Calculated properties

HSE06 predicts that BaNCOI (Pnma, #62) has a calculated smallest direct gap of 5.655 eV.

HSE06 gives SnGe3 (I-42d) (remark: doubtful) a calculated smallest direct gap of 0.225 eV.

LDA gives RaCa2As2 (P-3m1, #164) a calculated smallest direct gap of 1.398 eV.

HSE03 predicts that the (100) surface of GaAl4Sb5 (I-4m2) (8.7 Å film) has a calculated smallest direct gap of 1.389 eV. As measured, Al0.8Ga0.2Sb (alloy, F-43m) has a band gap of 1.49 eV (300 K, cast ingot, p-type 8.6e17 to 2.8e18 cm-3, optical).

HISS gives a (001)-oriented Ca2CdO3 surface (Immm, #71) (d_slab = 5.0 Å) a calculated smallest direct gap of 2.304 eV.

HSE06 predicts that a (10-10) film of CsBr (about 13 Å thick) has a calculated smallest direct gap of 4.778 eV.

r2SCAN gives a (110)-oriented La2Ti2O7 surface (C2/m, #12) (d_slab = 17.3 Å) a calculated smallest direct gap of 4.322 eV. Experimentally, bulk La2Ti2O7 (P21) has an optical gap of 4.0 eV.

HSE06 predicts that the (100) surface of BeCdSn2As4 (I-4) (5.8 Å film) has a calculated smallest direct gap of 1.183 eV.

HISS+SOC predicts that BaZnO2 (Pnma, #62) has a calculated smallest direct gap of 4.661 eV.

r²SCAN+D4 predicts that a (11-20)-oriented GaAlAsSb surface (R3m, #160) (d_slab = 8.4 Å) has a calculated smallest direct gap of 1.502 eV.

WC predicts that a (11-20)-oriented LuTlPo2 surface (R-3m, #166) (d_slab = 4.4 Å) has a calculated smallest direct gap of 1.633 eV.

r2SCAN predicts that a (010)-oriented Cs2OsO2F4 surface (C2/m, #12) (d_slab = 12.6 Å) has a calculated smallest direct gap of 1.097 eV.

PBEsol gives a (11-20)-oriented film of Rb3HCl2 (t_film ≈ 9 Å, surface ∥ parent {110}_cubic, outermost Rb → Cs) a calculated smallest direct gap of 2.783 eV.

r²SCAN+SOC gives a (010)-oriented Cu2HgGeS3Te surface (Cm, #8) (d_slab = 4.0 Å) a calculated smallest direct gap of 1.586 eV.

r²SCAN+rVV10 predicts that ordered HfSe1.5Te0.5 (Pm, #6) has a calculated smallest direct gap of 0.369 eV.

HSE12s predicts that the (11-20) surface of Cs2KI3 (P-3m1) (10.5 Å film) has a calculated smallest direct gap of 4.410 eV.

TASK predicts that a (110)-oriented wolframite-type ScTaO4 surface (d_slab = 3.7 Å) has a calculated smallest direct gap of 4.995 eV.

HSE06 gives the (010) surface of Sc3BiS6 (P21/m) (5.6 Å film) a calculated smallest direct gap of 2.644 eV.

r²SCAN+D3(BJ) gives C3NH5Br (P-1, #2) a calculated smallest direct gap of 4.065 eV.

HSE06 predicts that a (001)-oriented BeP2 surface (P21/c, #14) (d_slab = 3.4 Å) has a calculated smallest direct gap of 1.455 eV.

r2SCAN predicts that a (110)-oriented SrBiBS4 surface (C2/m, #12) (d_slab = 11.2 Å) has a calculated smallest direct gap of 2.320 eV.

HSE06 predicts that the (010) surface of SnS (P212121) (8.9 Å film) has a calculated smallest direct gap of 1.661 eV. When bulk SnS (orthorhombic, Pnma) is measured, the smallest direct gap is 1.3 eV (bulk).

LDA predicts that a two-dimensional structure of Y2CI2 (R-3m, #166) (2L) has a calculated smallest direct gap of 0.772 eV.

HSE06 gives a (0001)-oriented BaMo3Te3 surface (P63/m, #176) (d_slab = 6.8 Å) (remark: doubtful) a calculated smallest direct gap of 0.307 eV.